Simulation summary

Formula  Space group  Theory  Bulk resistivity × MFP, basal plane [10⁻¹⁶ Ω m²]  Product of resistivity and electron mean free path along the c direction [10⁻¹⁶ Ω m²]
CoSi (cobalt monosilicide)  R-3m, rhombohedral  DFT (PBEsol)  5.972  17.83